compound & symmetry & system & functional & remark & result \\
\hline
Al3Sc & Pm-3m & free-standing 2.53 nm diameter [100] nanowire, 120 atoms per repeat, as Al90Sc30 & PBEsol on rescaled r²SCAN geometries & not checked against measurements & excess energy over the bulk crystal (0 K) 0.278 eV/atom; excess energy per nominal surface area (0 K) 1.66 J/m² \\
amorphous Ga2O3 & - & Ga atom (with a share of the trapped electrons; neighbours O at 1.88, 1.91 and 1.94 Å; nearest metal Ga at 2.50 Å; 1.63 Å from the defect) at an O vacancy (charge 0; the missing O was bonded to 3 Ga; nearest metals Ga at 1.5 Å, Ga at 1.6 Å, Ga at 2.1 Å, Ga at 3.2 Å and Ga at 3.4 Å) & r2SCAN & not checked against measurements; a learned potential made the glass; with the core hole its sign may differ & initial-state Ga 1s binding-energy shift (relative to its element's mean in the defect-free film) 0.03 eV; initial-state Ga 1s binding-energy shift (relative to the same atom without the defect) 0.18 eV \\
tetragonal rutile SnO2 & - & Co substitutional on Sn (Co_{Sn}), charge +1, spin 1, about C2v symmetry, nucleus: Sn with 6 O at 2.06 to 2.09 Å, 3.15 Å from the atom with the most spin, mean of 2 alike & HSE06 & the ground state is unsure; the isotropic part lacks core polarization & isotropic ¹¹⁹Sn hyperfine coupling a 19.0 MHz; axial ¹¹⁹Sn hyperfine coupling b (A∥ = a + 2b) -0.40 MHz \\
bare NiAl(110) & - & Cl atom (bonded to Ta, and to Al of the surface; one of 4 alike) of intact adsorbed TaCl5, coverage 1.08 per nm² & RPBE ΔSCF on r²SCAN+rVV10 geometries & not checked against measurements & core-level Cl 2p3/2 binding-energy shift (relative to Cl bonded to Ta in gaseous TaCl5, a mean over 5 such atoms, after adding the adsorbate-free surface's work function) -2.31 eV \\
zinc-blende AlP & F-43m & Rh on Al's site & r2SCAN & this charge state isn't settled & distance from the Rh atom to its nearest neighbour, P (charge 0) 2.30 Å; displacement of the Rh atom from the lattice site (charge 0) 0.22 Å; distance from the Rh atom to its nearest neighbour, P (charge -1) 2.35 Å; displacement of the Rh atom from the lattice site (charge -1) 0.01 Å \\
amorphous Ti36Si24N40 (a-Ti36Si24N40) & - & generated by the melt-quench method, ionic motion neglected & r²SCAN + Kubo-Greenwood on PBEsol geometries & this method missed its lab check on glasses; the true value may be far higher, owing to localization; glasses richer in Si come out far too low; quenched so fast that a real film may be bonded otherwise; not fully relaxed; a learned potential made the glass & residual resistivity 325 μΩ cm \\
MgZnSe2 & P-4m2 & interstitial W, an ordered alloy & HSE06 & - & distance from the W atom to its nearest neighbour, Se (charge +3) 2.69 Å; distance from the W atom to its nearest neighbour, Zn (charge +2) 2.60 Å; distance from the W atom to its nearest neighbour, Zn (charge +1) 2.60 Å; distance from the W atom to its nearest neighbour, Zn (charge 0) 2.57 Å \\
interstitial O near the interface of amorphous HfO2 on monolayer MoS2 & - & 0.4 Å into the monolayer MoS2 from interface 1, bonded to 3 Hf at charge +1, bonded to 3 Hf at charge -2 & HSE06+D3(BJ) & one site in one model; its depth differs with its charge & net spin moment (charge state -2) 0.00 μB; length of the O atom's shortest bond, to Hf (charge state -2) 2.064 Å; intrinsic atomic orbital (IAO) charge of the O atom (charge state -2) -0.77 e \\